{"formula": "Ti2Pt3Ni3", "sg": "Pmmm, #47", "case": "-1% uniaxial strain parallel to [010]", "xc": "r2SCAN", "strain-induced change in total energy [meV atom⁻¹]": 1.119, "uniaxial stress (tension positive) [GPa]": -2.396}
{"formula": "Ti4CoCu8Al3", "sg": "P4/mmm, #123", "case": "+1.6% biaxial (001) strain at constant perpendicular cell length", "xc": "PET-OMat-S (machine-learned potential)", "strain-induced change in total energy [meV atom⁻¹]": 5.333, "avg. in-plane stress (+ = tension) [GPa]": 3.799}
{"formula": "wurtzstannite copper cadmium germanium sulfide", "case": "+0.8% uniaxial strain parallel to [001]", "xc": "PET-OMAD-S (machine-learned potential)", "strain-induced change in total energy [meV atom⁻¹]": 0.411, "uniaxial stress (tension positive) [GPa]": 0.865}
{"formula": "TaNbAu8Ag2", "sg": "P4/mmm, #123", "case": "[001] axis strained by +1.5%, remaining dimensions unchanged", "xc": "PBEsol", "remark": "doubtful", "strain-induced change in total energy [meV atom⁻¹]": 2.150}
{"formula": "Cu2SiSe3", "sg": "Cc, #9", "case": "+2.25% biaxial (010) strain at constant perpendicular cell length", "xc": "r2SCAN", "remark": "doubtful", "strain-induced change in total energy [meV atom⁻¹]": 9.725}
{"formula": "CuBi", "sg": "Pmma", "case": "-2% biaxial strain in the (001) plane", "xc": "r²SCAN+D3(BJ)", "strain-induced change in total energy [meV atom⁻¹]": 10.18, "avg. in-plane stress (+ = tension) [GPa]": -3.769}
{"formula": "Ti3Pd5", "sg": "P4/mmm", "case": "-1.2% uniaxial strain along [100]", "xc": "PET-OMat-S (machine-learned potential)", "strain-induced change in total energy [meV atom⁻¹]": 0.086, "uniaxial stress (tension positive) [GPa]": -0.146}
{"formula": "CsHgGaF6", "sg": "P312", "case": "+3% shear strain between [11-20] and [1-100]", "xc": "PBEsol", "strain-induced change in total energy [meV atom⁻¹]": 0.474, "stress in shear [GPa]": 0.242}
{"formula": "C13H10N4O5", "sg": "C2", "case": "+3% biaxial strain in the (010) plane, other dimensions held", "xc": "r²SCAN+D3(BJ)-ATM", "strain-induced change in total energy [meV atom⁻¹]": 1.683, "avg. in-plane stress (+ = tension) [GPa]": 0.800}
{"formula": "Mg2Au2Ga", "sg": "Immm", "case": "+3% biaxial strain in the (010) plane", "xc": "PET-MAD-S 1.6 (machine-learned potential)", "strain-induced change in total energy [meV atom⁻¹]": 10.88, "avg. in-plane stress (+ = tension) [GPa]": 3.086}
{"formula": "fcc Ir", "sg": "Fm-3m", "case": "-1.5% biaxial strain in the (110) plane", "xc": "GFN1-xTB (tight binding)", "strain-induced change in total energy [meV atom⁻¹]": 9.264, "avg. in-plane stress (+ = tension) [GPa]": -6.465}
{"formula": "Cd5ZnS3Se3", "sg": "P3m1", "case": "-1.5% biaxial strain in the (10-10) plane", "xc": "Stillinger-Weber (force field)", "strain-induced change in total energy [meV atom⁻¹]": 4.486, "avg. in-plane stress (+ = tension) [GPa]": -1.921}
{"formula": "Hf3Ga2", "sg": "P4/mbm, #127", "case": "(001) in-plane biaxial strain of +3%", "xc": "HSE06", "remark": "doubtful", "strain-induced change in total energy [meV atom⁻¹]": 3.173}
{"formula": "Co5Cu", "sg": "P2/m, #10", "case": "(010) in-plane biaxial strain of -3%", "xc": "PBEsol", "remark": "doubtful", "strain-induced change in total energy [meV atom⁻¹]": 26.03}
{"formula": "In5GaN2As4", "sg": "Cm, #8", "case": "(010) in-plane biaxial strain of -2%", "xc": "PET-OMAD-S (machine-learned potential)", "strain-induced change in total energy [meV atom⁻¹]": 6.786, "avg. in-plane stress (+ = tension) [GPa]": -2.443}
{"formula": "MnCo4In3", "sg": "R-3m", "case": "+0.5% biaxial strain in the (0001) plane", "xc": "PET-OMat-S (machine-learned potential)", "strain-induced change in total energy [meV atom⁻¹]": 0.610, "avg. in-plane stress (+ = tension) [GPa]": 1.351}